Calculated properties

| Formula | Case | Functional | Remark | seg. energy w.r.t. mid-film (negative means favorable) [eV per La] |
|---|---|---|---|---|
| slab model of the tetragonal ZrO2 (101) surface (P42/nmc, free-standing, 6 cation layers) | La substituting Zr (1) and F substituting O (1) per 45 Å² surface cell, in the second cation layer, bare, hkl referred to 3.6 × 3.6 × 5.2 Å | r²SCAN on r²SCAN+rVV10 geometries | the same calculation in r2SCAN+rVV10 missed its lab check | -0.330 |
| M-phase (P21/c) Hf0.5Zr0.5O2 (-111) film with 6 layers of metal ions and vacuum on both sides | Hf and Zr in alternate planes, bare, doped with 1 La for Hf and 1 F for O per 44 Å² cell, dopants in the outermost cation layer | one-shot HSE06 on r²SCAN+rVV10 orbitals and geometries | the same calculation in r2SCAN+rVV10 missed its lab check | -2.561 |